{"formula": "monoclinic HfO2", "sg": "P21/c", "case": "Ti on Hf's site next to Zr on Hf's site, charge -1, spin 1/2, about C1 symmetry, nucleus: O with 1 Ti at 2.03 Å, 1 Zr at 2.03 Å and 1 Hf at 2.09 Å, 2.03 Å from the atom with the most spin", "xc": "r2SCAN on HSE06 geometries", "remark": "in a test radical the isotropic part was over 25% off the all-electron value", "isotropic ¹⁷O hyperfine coupling a [MHz]": 2.64, "axial ¹⁷O hyperfine coupling b (A∥ = a + 2b) [MHz]": -1.61}
{"formula": "monoclinic zirconium dioxide", "case": "Nb substituting for Zr neighboring Si substituting for Zr, charge 0, spin 1/2, about C1 symmetry, nucleus: O with 1 Nb at 2.00 Å and 2 Zr at 2.11 to 2.19 Å, 2.0 Å from the atom with the most spin", "xc": "r2SCAN on HSE06 geometries", "remark": "in a test radical the isotropic part was over 25% off the all-electron value", "isotropic ¹⁷O hyperfine coupling a [MHz]": -0.27, "axial ¹⁷O hyperfine coupling b (A∥ = a + 2b) [MHz]": -4.12}
{"formula": "sapphire (aluminum oxide)", "case": "C substituting for Al neighboring Ga substituting for Al, charge 0, spin 1/2, about C1 symmetry, nucleus: O with 1 C at 1.39 Å and 3 Al at 1.96 to 2.17 Å, 1.39 Å from the atom with the most spin", "xc": "DD-PBE0 on HSE06 geometries", "remark": "this charge is never the stable one", "isotropic ¹⁷O hyperfine coupling a [MHz]": -14.8, "axial ¹⁷O hyperfine coupling b (A∥ = a + 2b) [MHz]": -13.7, "quadrupole coupling eQVzz/h of ¹⁷O [MHz]": -9.13, "net spin on the atom (in its Voronoi cell) [electrons]": 0.065}